1. tetragonal LuIr4B4 (I4_1/acd): r²SCAN average volume per atom 11.8 Å³ per atom
2. tetragonal BaLa5ZnS5 (P4/nmm): r²SCAN average volume per atom 27.4 Å³ per atom
3. cubic Cd3ZnTe4 (P-43m): r2SCAN+rVV10 average volume per atom 32.9 Å³ per atom
4. CdAl2Te4 (I-42m): r²SCAN average volume per atom 32.8 Å³ per atom
5. orthorhombic InGa4Sb5 (Cmc2_1): HSE06 average volume per atom 30.1 Å³ per atom
6. monoclinic TaSeCl (P2_1/m): vdW-DF-cx average volume per atom 22.1 Å³ per atom
7. hexagonal Sc3Hf2B4N3 (P6_3mc): GGA-PBEsol average volume per atom 10.5 Å³ per atom
8. tetragonal Mg2HfSn2Se8 (P4_3): r2SCAN+rVV10 average volume per atom 26.4 Å³ per atom